crystal; system; theory; remark; relative potential energy (reference: substrate at rest, projectile far from the surface) [eV]
silicon (100) (clean p(2×2) buckled-dimer starting surface, added chlorine coverage 10.2 nm⁻²); one impact of a neutral 35 eV Ar atom, polar angle 0°, aim 0.1 Å from highest Si, trajectory clearing Cl at 1.0 Å above the top by 1.85 Å and Si at the top by 0.10 Å, T_slab = 0 K, at F_max on the projectile; r²SCAN+rVV10 on r²SCAN geometries; "not checked against measurements; one trajectory, not a mean"; 20.51
rearranged form of bare β-Si3N4(0001); one impact of a neutral 15 eV Ar atom, incident along the normal, aimed at a point 0.1 Å from the middle of the widest gap between the top atoms, on a line that passes 0.24 Å from N 1.7 Å below the top and 1.54 Å from Si 1.9 Å below the top, slab at 0 K, at the moment of the greatest force on the projectile; PBEsol on r²SCAN geometries; "not checked against measurements; one trajectory, not a mean"; 5.79